Calculated properties

[optB86b-vdW] Ca2Ag2ZnNi7 (space group Pm): computed band gap = 0.0 eV
[HISS] Sr2ZrHfO6 (space group Fm-3m), on the lattice of Sr2ZrTiO6: computed band gap = 6.1 eV
[PBEsol] orthorhombic AlPtLaGe (space group Cmcm, No. 63), uniaxial strain ∥ [010]: -2%: computed band gap = 0.0 eV
[PBEsol] triclinic ordered Rb0.5K0.5HSO3 (space group P1, No. 1), uniaxial strain ∥ [001]: +3%: computed band gap = 4.8 eV